r2SCAN+rVV10 gives BaCaAgBi (F-43m) a Bi 6p PDOS per atom integrated over occupied states of 4.7 and a Bi 6p-band center vs. VBM (occupied states) of -2.14 eV. DFT (r2SCAN) predicts that La₂ScPt₂ (P4/mbm) has a La 5d PDOS per atom integrated over occupied states of 2.2, a band center ε_5d − E_F of occupied La states of -2.51 eV, a La 4f PDOS per atom integrated over occupied states of 0.2, a band center ε_4f − E_F of occupied La states of -2.30 eV, a Sc 3d PDOS per atom integrated over occupied states of 1.6 and a band center ε_3d − E_F of occupied Sc states of -1.60 eV. DFT (r2SCAN) gives LaYRu (P6̄2m) a Ru 4d PDOS per atom integrated over occupied states of 7.5 and a band center ε_4d − E_F of occupied Ru states of -1.83 eV. DFT (r2SCAN) predicts that La(OH)Se (P2₁/m) has a H 1s PDOS per atom integrated over occupied states of 0.3, a H 1s-band center vs. VBM (occupied states) of -6.71 eV, a Se 4p PDOS per atom integrated over occupied states of 4.7 and a Se 4p-band center vs. VBM (occupied states) of -1.00 eV. DFT (r2SCAN) gives MgAl₂SnO₆ (R3) an Al 3p PDOS per atom integrated over occupied states of 0.7, an Al 3p-band center vs. VBM (occupied states) of -3.54 eV, a Sn 5s PDOS per atom integrated over occupied states of 0.6, a Sn 5s-band center vs. VBM (occupied states) of -6.12 eV, a Sn 5p PDOS per atom integrated over occupied states of 0.9 and a Sn 5p-band center vs. VBM (occupied states) of -3.61 eV. DFT (r2SCAN) predicts that Ra₄AcIr₃O₁₂ (C2/m) has an O 2p PDOS per atom integrated over occupied states of 5.0 and an O 2p-band center vs. VBM (occupied states) of -3.64 eV. r2SCAN+U+rVV10 predicts that Rb₂CoBr₂F₂ (C2/m) has a Rb 4p PDOS per atom integrated over occupied states of 6.0, a Rb 4p-band center vs. VBM (occupied states) of -8.89 eV, a Co 3d PDOS per atom integrated over occupied states of 7.2, a Co 3d-band center vs. VBM (occupied states) of -2.61 eV, a Br 4p PDOS per atom integrated over occupied states of 5.7 and a Br 4p-band center vs. VBM (occupied states) of -1.37 eV. r2SCAN+U gives Cu₃Ni₄ZrO₁₂ (Im3̄) a Cu 3d PDOS per atom integrated over occupied states of 9.1, a band center ε_3d − E_F of occupied Cu states of -4.25 eV, a Ni 3d PDOS per atom integrated over occupied states of 8.0, a band center ε_3d − E_F of occupied Ni states of -3.88 eV, a Zr 4d PDOS per atom integrated over occupied states of 1.7 and a band center ε_4d − E_F of occupied Zr states of -3.81 eV. r2SCAN+rVV10 gives Rb₂AgPSe₄ (P1̄) a Rb 4p PDOS per atom integrated over occupied states of 6.0, a Rb 4p-band center vs. VBM (occupied states) of -10.74 eV, an Ag 4d PDOS per atom integrated over occupied states of 9.9, an Ag 4d-band center vs. VBM (occupied states) of -3.15 eV, a P 3p PDOS per atom integrated over occupied states of 2.9 and a Se 4p PDOS per atom integrated over occupied states of 4.7. DFT (r2SCAN) gives CoNi₁₄As (Amm2) an As 4p PDOS per atom integrated over occupied states of 3.8 and a band center ε_4p − E_F of occupied As states of -5.97 eV. DFT (r2SCAN) gives Ca₂Zn₇ (R3̄m) a Zn 3d PDOS per atom integrated over occupied states of 10 and a band center ε_3d − E_F of occupied Zn states of -7.52 eV. DFT (r2SCAN) gives Ca3Ga2Sn2 (C2/m) a Sn 5p PDOS per atom integrated over occupied states of 3.5 and a band center ε_5p − E_F of occupied Sn states of -2.07 eV. r2SCAN+U predicts that Rb₄CuPu₃O₁₂ (P1) has a Pu 5f PDOS per atom integrated over occupied states of 4.8, a Pu 5f-band center vs. VBM (occupied states) of -2.27 eV, an O 2p PDOS per atom integrated over occupied states of 4.6 and an O 2p-band center vs. VBM (occupied states) of -2.73 eV. r2SCAN+rVV10 gives BaCuAgSb₂ (P4/nmm) a Sb 5s PDOS per atom integrated over occupied states of 1.8, a band center ε_5s − E_F of occupied Sb states of -9.29 eV, a Sb 5p PDOS per atom integrated over occupied states of 4.1 and a band center ε_5p − E_F of occupied Sb states of -2.72 eV. r2SCAN+U predicts that BaCu3V2O8(OH)2 (P-1) has a Ba 5p PDOS per atom integrated over occupied states of 5.9, a Ba 5p-band center vs. VBM (occupied states) of -10.86 eV, a Cu 3d PDOS per atom integrated over occupied states of 9.2, a Cu 3d-band center vs. VBM (occupied states) of -3.49 eV, a V 3d PDOS per atom integrated over occupied states of 2.9 and a V 3d-band center vs. VBM (occupied states) of -3.42 eV. r2SCAN+rVV10 gives Ni(H2PO2)2·6H2O (C2/c) a Ni 3d PDOS per atom integrated over occupied states of 8.2, a Ni 3d-band center vs. VBM (occupied states) of -0.95 eV, a H 1s PDOS per atom integrated over occupied states of 0.5, a H 1s-band center vs. VBM (occupied states) of -6.50 eV, a P 3p PDOS per atom integrated over occupied states of 1.9 and a P 3p-band center vs. VBM (occupied states) of -5.83 eV.